Formula; Space group; Method; Remark; Energy of mixing from Na2CO3 and Ag2CO3 in the P63/mmc structure [meV/atom]
Na3AgC2O6; P-6m2, #187; GGA-PBE; doubtful: the cell and its end members may not have kept one structure; -11.08